Calculated properties

With WC, we obtain for AgAu2InBi2 (P-4m2) a softest optical mode frequency at q = 0 (negative if unstable) of 29.98 cm⁻¹.